We ran r2SCAN+U+rVV10 on the (105) surface of T′-Pr2CuO4 (space group I4/mmm) (remark: may be polar) and found that its surface energy per unit area is 1.35 J/m².

When CuGd2O4Tl (space group #164) is calculated with r2SCAN+U+rVV10, the crystal density is 8.12 g/cm3 and the decomposition energy (negative if stable) is 62 meV per atom.